First-principles data

AM05 run on Ba3Ag8 [Immm] (remark: doubtful: it includes the strain energy of another functional's geometry) finished: formation energy = -0.15 eV per atom
DFT-PBEsol run on B2 KF(110) slab, 13.5 Å film finished: electron affinity = 0.69 eV
SOGGA run on fcc Au, substitutional indium (InAu), 1 in 27 (remark: doubtful) finished: density of states within about 0.4 eV of the Fermi level = 0.334 states/eV per atom
MEAM (force field) run on Mn5FeCo4(110) slab [P4/mmm, no. 123], 5.9 Å film finished: surface energy = 1.79 J/m²
BEEF-vdW run on MgY5Sc4 [P4/mmm, no. 123], neutral native magnesium interstitial (Mg_i), 40-atom cell, from the pure elements (remark: doubtful: it includes the strain energy of another functional's geometry) finished: formation energy = 1.95 eV
DFT-HSE06 run on Ag4Zn5, (100)-cut slab, about 8 Å thick ({110} on the underlying cubic axes) finished: theoretical band gap = 0.00 eV
r²SCAN+SOC run on β-Nb2C [P-31m, no. 162], lutetium-on-niobium substitution (LuNb), 1 in 18 finished: substitution energy = 1.03 eV
r²SCAN+D3(BJ) run on Y2Ir3PtSi4 [P-4m2], neutral Pt-on-Si antisite (site 3 of 3), 30-atom cell, from the pure elements finished: formation energy = 2.21 eV